Simulation summary

Formula & Symmetry & System & Theory & Remark & D(E) averaged from about 0.2 eV below to about 0.2 eV above E$_{F}$ [states/eV per atom] \\
\hline
molybdenum sesquisulfide & P2$_{1}$/m & +2.25% biaxial strain in the (001) plane, other dimensions held & PBEsol & doubtful: the average over energy may be far from the value at the Fermi level itself, and can even change the other way & 0.428 \\